Calculated properties

rhombohedral ordered GeS0.75Te0.25 [R3m, #160] | mBJ | electron effective mass m*: 0.78 m₀
Ir4S3OCl4 [P3m1] | r2SCAN+rVV10 | formation enthalpy: -0.55 eV per atom
monoclinic Ni1 Sn1 [P21/m, #11], cell parameters taken from CuSn | hybrid DFT (HSE06) | mean density of states in a window of roughly ±0.2 eV centred on EF: 0.503 states/eV per atom | ⟨vF⟩: 7.040 10⁵ m/s
Ni2As [P4/nmm], on the lattice of Cu2As | hybrid DFT (HSE06) | computed VBM–CBM gap: 0.00 eV
rhombohedral Mg1 Sr1 Zn2 [R3m, #160] | DFT (PBEsol) | formation enthalpy: -0.13 eV per atom
monoclinic Bi1 Sb3 Se2 Te4 [Pm, #6] | r2SCAN+D3(BJ) | mean atomic volume: 31.5 A^3/atom
rhombohedral Cs1 In1 O2 [R3m, #160] | r2SCAN0 | computed VBM–CBM gap: 4.68 eV
monoclinic Bi1 In2 Sb1 Te6 [Pm, #6], (001) plane strained biaxially by -1.5% | rVV10 | lowest zone-centre optic mode frequency (negative when imaginary): 32.05 cm⁻¹